{"compound": "orthorhombic calcium zirconium trioxide(001)", "space_group": "No. 62", "system": "slab thickness = 5.6 Å", "method": "MACE-MPA-0 (machine-learned potential)", "surface energy per unit area [J/m2]": 1.03}
{"compound": "Cs4 Ir1 O4(010)", "space_group": "No. 12", "system": "slab thickness = 13.3 Å", "method": "r2SCAN", "surface energy per unit area [J/m2]": 0.48}
{"compound": "NbSi", "space_group": "P213", "system": "(001) surface, 5.0 Å film", "method": "PET-MAD-S 1.6 (machine-learned potential)", "surface energy per unit area [J/m2]": 2.02}
{"compound": "C2 P1 Si1 Zr4(11-20)", "space_group": "No. 187", "system": "slab thickness = 6.7 Å", "method": "PBEsol", "surface energy per unit area [J/m2]": 2.15}
{"compound": "Hf2 O1(010)", "space_group": "No. 58", "system": "slab thickness = 8.5 Å", "method": "TM", "remark": "doubtful: it includes the strain energy of another functional's geometry", "surface energy per unit area [J/m2]": 3.00}
{"compound": "W2RuIr4Cu", "space_group": "P3m1", "system": "(11-20) surface, 5.5 Å film", "method": "BLYP", "remark": "doubtful: it includes the strain energy of another functional's geometry", "surface energy per unit area [J/m2]": 2.51}
{"compound": "Ca1 Cd2 Cu9(100)", "space_group": "No. 127", "system": "slab thickness = 8.3 Å", "method": "r2SCAN", "surface energy per unit area [J/m2]": 1.42}
{"compound": "LaPt4CuGa2", "space_group": "R-3m", "system": "(11-20) surface, 6.4 Å film", "method": "r2SCAN+SOC", "remark": "doubtful: it includes the strain energy of another functional's geometry", "surface energy per unit area [J/m2]": 1.38}